EuMgPd in Pnma was studied in DFT-PBEsol, where its plasma energy (carriers by spin, majority) equals 2.0 eV, its states at Fermi level (carriers by spin, majority) equals 0.49 per eV per atom, its electron phonon coupling lambda (carriers by spin, majority) equals 0.14, its transport electron phonon coupling (carriers by spin, majority) equals 0.15, its plasma energy (carriers by spin, minority) equals 2.7 eV and its states at Fermi level (carriers by spin, minority) equals 0.19 per eV per atom. dolomite-type B2CaO6Sn (absolute temperature 300 K) was studied in DFT-r2SCAN, where its cubic forces at classical thermal displacements percent of harmonic equals 13, its four phonon percent of heat carrying phonons scattering equals 4 and its tunnelling percent of conductivity equals 2. Within HSE06 + SOC, BaZnZr2N4 in Cmcm is found to have a undoped carriers of each sign (900 K) of 1.3e+16 per cm³. hexagonal In2S4Zn in P-3m1, trigonal (absolute temperature 300 K) was studied in r²SCAN+rVV10, where its cubic forces at classical thermal displacements percent of harmonic equals 20, its four phonon percent of heat carrying phonons scattering equals 12 and its tunnelling percent of conductivity equals 3.